According to DFT (r2SCAN), CoNi3Se4 (space group P-43m, cubic) has a spontaneous magnetization of 0.12 T and a spin polarization at the Fermi level of 56 %.
According to DFT (r2SCAN), Mn5Fe5C4 (space group P1) has a spontaneous magnetization of 2.09 T and a spin polarization at the Fermi level of 1 %.
According to DFT (r2SCAN), Bi6NpO12 (space group R-3, rhombohedral) has a spontaneous magnetization of 0.038 T.
At the DFT (r2SCAN) level, Fe3Hf2Ir (space group R-3m, rhombohedral) shows a spontaneous magnetization of 0.88 T and a spin polarization at the Fermi level of -28 %.
At the DFT (r2SCAN) level, Gd3O24Y13 (space group C2, monoclinic) shows a spontaneous magnetization of 0.14 T.
At the r2SCAN+rVV10 level, bixbyite-type S3Yb2 shows a spontaneous magnetization of 0.095 T and a spin polarization at the Fermi level of -39 %.
According to DFT (r2SCAN), In2HfF11 (space group Ibam) has a spontaneous magnetization of 0.060 T.
At the DFT (r2SCAN) level, AuCa2La (space group Pnma, orthorhombic) shows a spontaneous magnetization of 0.015 T and a spin polarization at the Fermi level of 6 %.
At the r2SCAN+rVV10 level, C18H14Cl4CuN4O10 (space group P-1) shows a spontaneous magnetization of 0.022 T.
According to DFT (r2SCAN), Am3Cl3O6Ta (space group P63/m, hexagonal) has a spontaneous magnetization of 1.02 T and a spin polarization at the Fermi level of 100 %.
According to DFT (r2SCAN), Ti2Te2S (space group P21/m) has a spontaneous magnetization of 0.023 T and a spin polarization at the Fermi level of -21 %.
According to DFT (r2SCAN), Y4RhSb (space group C2/c) has a spontaneous magnetization of 0.00 T and a spin polarization at the Fermi level of -23 %.
According to r2SCAN+rVV10, BiPdSr (space group P63/mmc, hexagonal) has a spontaneous magnetization of 0.021 T and a spin polarization at the Fermi level of -37 %.
At the DFT (r2SCAN) level, Al3S14Y6 (space group P3, trigonal) shows a spontaneous magnetization of 0.023 T and a spin polarization at the Fermi level of -78 %.
According to DFT (r2SCAN), CrCoRu (space group P21/m) has a spontaneous magnetization of 0.073 T and a spin polarization at the Fermi level of 31 %.
At the r2SCAN+U level, Cl2Cs3F6W (space group C2/m, monoclinic) shows a spontaneous magnetization of 0.033 T.
At the DFT (r2SCAN) level, NiPdPt2 (space group R-3m, rhombohedral) shows a spontaneous magnetization of 0.39 T and a spin polarization at the Fermi level of -25 %.
According to r2SCAN+U, Rb5Ce2Br12 (space group C2/m) has a spontaneous magnetization of 0.016 T and a spin polarization at the Fermi level of 100 %.
At the DFT (r2SCAN) level, AmGeF7 (space group P21) shows a spontaneous magnetization of 0.54 T.
At the DFT (r2SCAN) level, As2Cr3Fe3Ge (space group P-62m, hexagonal) shows a spontaneous magnetization of 0.43 T and a spin polarization at the Fermi level of 37 %.
At the DFT (r2SCAN) level, Ce2H4S (space group R-3m) shows a spontaneous magnetization of 0.24 T.
At the r2SCAN+U level, MnO4RbV (space group P63, hexagonal) shows a spontaneous magnetization of 0.24 T.
At the r2SCAN+rVV10 level, Ca2La3Bi3 (space group P63/mcm) shows a spontaneous magnetization of 0.076 T and a spin polarization at the Fermi level of 37 %.
According to DFT (r2SCAN), C3Ce2Fe17 (space group R-3m, rhombohedral) has a spontaneous magnetization of 1.72 T and a spin polarization at the Fermi level of -4 %.
At the r2SCAN+U level, Na2CoSi4O10 (space group P-1) shows a spontaneous magnetization of 0.16 T.
According to DFT (r2SCAN), Am2B2CaO6 (space group C2/m, monoclinic) has a spontaneous magnetization of 1.18 T and a spin polarization at the Fermi level of 100 %.
According to DFT (r2SCAN), As2CoMn (space group Pnnm, orthorhombic) has a spontaneous magnetization of 0.81 T and a spin polarization at the Fermi level of 45 %.
At the DFT (r2SCAN) level, AgLa2 (space group I4/mmm, tetragonal) shows a spontaneous magnetization of 0.17 T and a spin polarization at the Fermi level of -22 %.
According to DFT (r2SCAN), Li2Ba2PtO6 (space group R-3m) has a spontaneous magnetization of 0.16 T and a spin polarization at the Fermi level of -100 %.
At the DFT (r2SCAN) level, Ti2VAg (space group P4/mmm) shows a spontaneous magnetization of 0.19 T and a spin polarization at the Fermi level of 6 %.
At the DFT (r2SCAN) level, GdO8RbSe2 (space group C2/m, monoclinic) shows a spontaneous magnetization of 0.36 T.
According to r2SCAN+U, O8W3 (space group Cmmm, orthorhombic) has a spontaneous magnetization of 0.18 T and a spin polarization at the Fermi level of 85 %.